Simulation summary

[DFT-r2SCAN] wurtzite GaN in P63mc, Be on Ga's site next to a vacancy of N, charge +2: Ga Bader charge averaged over 2 atoms located 3.8 Å from the center of the defect = 1.61 e, N Bader charge averaged over 2 atoms located 4.2 Å from the center of the defect = -1.59 e
[DFT-r2SCAN] beta-Ga2O3 in C2/m, N on O's site next to Zr on Ga's site, charge 0, on the O site with 4 Ga at 1.87 to 2.07 Å and the Ga site with 6 O at 1.94 to 2.07 Å, atom: Ga with 5 O at 1.93 to 2.25 Å and 1 N at 1.95 Å, 2.0 Å from the defect: ground-state q_Bader(Ga) = 1.94 e, change in Ga Bader charge relative to the perfect crystal = -0.06 e
[DFT-r2SCAN] zinc-blende GaAs in F-43m, Te on As's site next to a vacancy of As, charge +2, atom: Ga with 2 As at 2.51 Å, 1 Ga at 2.83 Å and 1 Te at 2.94 Å, 1.9 Å from the defect: ground-state q_Bader(Ga) = 0.38 e, change in Ga Bader charge relative to the perfect crystal = -0.29 e